a-In–Ga–Zn–O with cation ratio In:Ga:Zn = 3:1:2, O atom (bonded to 2 In and 1 Ga; 2.63 Å from the defect) at an O vacancy holding one H (charge +1; as H on metal; the missing O was bonded to 3 In and 1 Zn; nearest metals Zn at 1.8 Å, In at 2.1 Å, In at 2.5 Å, In at 2.6 Å and Zn at 3.6 Å)
functional: r²SCAN
remark: not checked against measurements; a learned potential made the glass; without the cell's charged background, about 0.2 eV higher per unit of positive charge; with the core hole its sign may differ
O 1s binding energy shift in the initial-state approximation, relative to the O mean in the pristine film: 0.12 eV
initial-state O 1s core-level binding energy shift relative to the same atom in the defect-free structure: 0.33 eV

reaction CH₃C(O)OOH + SiHF₂(OH) → CH₃COOH + SiF₂(OH)₂ in aqueous solution, undissociated solutes at 1 mol L⁻¹ in pure water, no explicit solvent molecules
functional: ωB97M-V/SMD//B3LYP-D4
remark: checked against only a few measurements
Gibbs free energy of reaction at 25 °C: -446.9 kJ mol⁻¹
ΔE_elec of reaction: -454.3 kJ mol⁻¹

isolated neutral K–Sr atom pair, positive sign corresponds to δ+ on Sr, lowest electronic state obtained
functional: scalar-relativistic r2SCAN
dipole moment μ at an interatomic distance of 2 Å: -1.47 D
dipole moment μ at an interatomic distance of 2.2 Å: -1.86 D
dipole moment μ at an interatomic distance of 2.4 Å: -2.55 D
dipole moment μ at an interatomic distance of 2.6 Å: -3.02 D
dipole moment μ at an interatomic distance of 2.8 Å: -3.30 D
dipole moment μ at an interatomic distance of 3 Å: -3.49 D

hydroxylated α-Al₂O₃(0001) surface with 15.3 bridging OH groups per nm², C atom (in a molecule with no bond to the surface; bonded to H and 2 C) of intact adsorbed hexafluoroacetylacetone (enol), areal coverage of 0.73 per square nanometer
functional: r2SCAN+rVV10
remark: at best metastable, as a reacted form is lower
bonded C–H distance: 1.08 angstrom
shortest C–C bond length: 1.36 angstrom
longest C–C bond length: 1.42 angstrom
height z (z = 0 at the top heavy atom of the adsorbate-free surface): 3.0 angstrom